harmonic transition-state theory on RPBE//rev-vdW-DF2 run on reaction Ru(chd)(CO)3* → Ru(CO)3* + chd* on Ru(0001) precovered with 7.5 NH per nm², 1.59 nm² cell, chd: 1,3-cyclohexadiene (remark: only an estimate, as no saddle converged; may be too fast, as any rise to the separated fragments isn't counted; the reactant is unbound in this method, so this means little) finished: log10 of the rate constant of the forward reaction in s⁻¹ at 200 °C = 4.8, log10 of the rate constant of the forward reaction in s⁻¹ at 300 °C = 6.7, log10 of the rate constant of the forward reaction in s⁻¹ at 400 °C = 8.0
harmonic transition-state theory on optB88-vdW//rev-vdW-DF2 run on reaction RhCp(CO)2* → Rh(CO)2* + (Cp)* on Rh(111) precovered with 10.2 O per nm², supercell area of 1.57 nm² (remark: the same calculation in rev-vdW-DF2 missed its lab check on clean surfaces' barriers; the barrier may be far too high, as the path may not begin at the reactant's lowest pose; DFT didn't follow the whole path; may be too fast, as any rise to the separated fragments isn't counted) finished: log10 of the rate constant of the forward reaction in s⁻¹ at 200 °C = -15.8, log10 of the rate constant of the forward reaction in s⁻¹ at 300 °C = -10.8, log10 of the rate constant of the forward reaction in s⁻¹ at 400 °C = -7.4, log10 of the reactive sticking coefficient at 300 °C, neglecting site blocking by the layer = -10.1
harmonic transition-state theory on r2SCAN+rVV10//rev-vdW-DF2 run on CH2C(C)O(a) → CHC(C)O(a) + H(a) on the Mo(110) facet (remark: the same calculation in rev-vdW-DF2 missed its lab check on barriers) finished: log10 of the rate constant of the forward reaction in s⁻¹ at 200 °C = 3.5, log10 of the rate constant of the forward reaction in s⁻¹ at 300 °C = 5.2, log10 of the rate constant of the forward reaction in s⁻¹ at 400 °C = 6.3, log10 of the site-normalized backward rate constant in s⁻¹ at unit coverages, 300 °C = 3.9
harmonic transition-state theory on optB88-vdW//rev-vdW-DF2 run on CHNH2(a) → CNH2(a) + H(a) on the Cu(111) facet (remark: the same calculation in rev-vdW-DF2 missed its lab check on barriers) finished: log10 of the rate constant of the forward reaction in s⁻¹ at 200 °C = 4.7, log10 of the rate constant of the forward reaction in s⁻¹ at 300 °C = 6.1, log10 of the rate constant of the forward reaction in s⁻¹ at 400 °C = 7.1, log10 of the site-normalized backward rate constant in s⁻¹ at unit coverages, 300 °C = 7.4
harmonic transition-state theory on optB88-vdW//rev-vdW-DF2 run on reaction Al(acac)(CH3)* → Al(acac)* + CH3* on Al-terminated θ-CuAl2(001), acac: acetylacetonate (remark: the same calculation in rev-vdW-DF2 missed its lab check on barriers) finished: log10 of the rate constant of the forward reaction in s⁻¹ at 200 °C = -2.4, log10 of the rate constant of the forward reaction in s⁻¹ at 300 °C = 0.5, log10 of the rate constant of the forward reaction in s⁻¹ at 400 °C = 2.5
harmonic transition-state theory on r2SCAN+rVV10//rev-vdW-DF2 run on *SiI2N(C(CH3)(NCH3))(CH3) dissociation to *Me-amd + *SiI2 on the Si termination of IrSi(011) (unit cell with b < a < c), Me-amd: N,N'-dimethylacetamidinate (remark: the same calculation in rev-vdW-DF2 missed its lab check on barriers) finished: log10 of the rate constant of the forward reaction in s⁻¹ at 200 °C = 5.0, log10 of the rate constant of the forward reaction in s⁻¹ at 300 °C = 6.2, log10 of the rate constant of the forward reaction in s⁻¹ at 400 °C = 7.0, log10 of the site-normalized backward rate constant in s⁻¹ at unit coverages, 300 °C = 2.2
harmonic transition-state theory on r2SCAN+rVV10//rev-vdW-DF2 run on reaction SiH3OC(CH3)(CHC(CH3)(O))* → acac* + SiH3* on Sc/Si-terminated ScSi(010) (axes c < a < b), acac: acetylacetonate (remark: the same calculation in rev-vdW-DF2 missed its lab check on barriers; the program warned about an electronic state; a lower, chelated state may have been missed; it probably has a faster way to split) finished: log10 of the rate constant of the forward reaction in s⁻¹ at 200 °C = 10.4, log10 of the rate constant of the forward reaction in s⁻¹ at 300 °C = 10.9, log10 of the rate constant of the forward reaction in s⁻¹ at 400 °C = 11.3
harmonic transition-state theory on RPBE//rev-vdW-DF2 run on NH2NH(a) → NHNH(a) + H(a) on the Ni(111) facet finished: log10 of the rate constant of the forward reaction in s⁻¹ at 200 °C = 1.7, log10 of the rate constant of the forward reaction in s⁻¹ at 300 °C = 3.8, log10 of the rate constant of the forward reaction in s⁻¹ at 400 °C = 5.3, log10 of the site-normalized backward rate constant in s⁻¹ at unit coverages, 300 °C = 4.6
harmonic transition-state theory on r2SCAN+rVV10//rev-vdW-DF2 run on the reaction COOH* → CO2* + H* on Si-terminated hexagonal MoSi2(10-11) (remark: the same calculation in rev-vdW-DF2 missed its lab check on barriers; the surface itself rearranges) finished: log10 of the rate constant of the forward reaction in s⁻¹ at 200 °C = 3.8, log10 of the rate constant of the forward reaction in s⁻¹ at 300 °C = 5.4, log10 of the rate constant of the forward reaction in s⁻¹ at 400 °C = 6.6
harmonic transition-state theory on rev-vdW-DF2 run on CF3CO(a) → CCF3(a) + O(a) on the Ir(111) facet (remark: this method missed its lab check on barriers) finished: log10 of the rate constant of the forward reaction in s⁻¹ at 200 °C = -1.5, log10 of the rate constant of the forward reaction in s⁻¹ at 300 °C = 1.0, log10 of the rate constant of the forward reaction in s⁻¹ at 400 °C = 2.8, log10 of the site-normalized backward rate constant in s⁻¹ at unit coverages, 300 °C = -3.1
harmonic transition-state theory on RPBE//rev-vdW-DF2 run on reaction Ni(CH2CHCH2)(Cp)* + H* → Ni(CH2CHCH2)* + CpH* on Si-terminated NiSi2(111) (remark: the path may rise further; only an estimate, as no saddle converged) finished: common logarithm of the rate constant of the forward reaction in s⁻¹ per site, at 200 °C and unit coverages = 2.1, common logarithm of the rate constant of the forward reaction in s⁻¹ per site, at 300 °C and unit coverages = 4.1, common logarithm of the rate constant of the forward reaction in s⁻¹ per site, at 400 °C and unit coverages = 5.6, log10 of the site-normalized backward rate constant in s⁻¹ at unit coverages, 300 °C = -6.6
harmonic transition-state theory on r2SCAN+rVV10//rev-vdW-DF2 run on the reaction MoO(OH)N* + H* → MoON* + H2O* on Mo/N-terminated β-Mo2N(001) (remark: the same calculation in rev-vdW-DF2 missed its lab check on barriers; the saddle is only one stage's, and another may be higher; DFT didn't follow the whole path) finished: common logarithm of the rate constant of the forward reaction in s⁻¹ per site, at 200 °C and unit coverages = -8.5, common logarithm of the rate constant of the forward reaction in s⁻¹ per site, at 300 °C and unit coverages = -4.6, common logarithm of the rate constant of the forward reaction in s⁻¹ per site, at 400 °C and unit coverages = -1.9, log10 of the site-normalized backward rate constant in s⁻¹ at unit coverages, 300 °C = 8.8